Simulation summary

1. elementary step Al(N(CH3)2)F* → F* + Al(N(CH3)2)* on the Al/Co termination of CoAl(110): rev-vdW-DF2 d_TS(Al-F), breaking bond 2.73 Å, abs(ν_imag) at the TS, rigid slab 121 cm⁻¹, total net Bader charge of the adsorbed species in the TS geometry 0.07 e, zero-point energy correction to the forward activation energy -0.04 eV